DFT results

When a Ta/Ge (110) stack is calculated with r2SCAN with HSE06 band edges, the n-type barrier height is 0.694 eV and the p-type barrier height is -0.0417 eV. In the lab, Ta on Ge shows a Schottky barrier for electrons of 0.552 eV (n-type, sputtered, no nitrogen).